Simulation summary

1. alpha-Ga2O3 [R-3c], (0001) surface, 9.0 Å film: GGA-PBEsol mean nearest-neighbor separation 1.880 Å, extent of the slab's atomic coordinates along the surface normal 6.846 Å, shortest interatomic distance 1.782 Å
2. ordered SnSe1.25S0.75 [#8], 2D slab, number of layers: 2: HSE06@PBE (remark: doubtful) electron affinity 5.20 eV
3. ordered Mg0.5Hg0.5Te0.25Se0.75 [#160]: GGA-PBEsol lattice parameter a 4.365 Å, lattice constant c 42.26 Å
4. NiPt [R-3m], (11-20) surface, 9.5 Å film: MACE-MPA-0 (machine-learned potential) γ_surf 2.06 J/m2